First-principles data

rev-vdW-DF2//r2SCAN+rVV10 run on Co(acac)3 adsorbed on α-cristobalite SiO2(101) with 4.9 single silanols per nm², coverage 0.61 per nm², intact (remark: the same calculation in r2SCAN+rVV10 missed its lab check) finished: adsorption energy E_ads (negative = exothermic) = -1.22 eV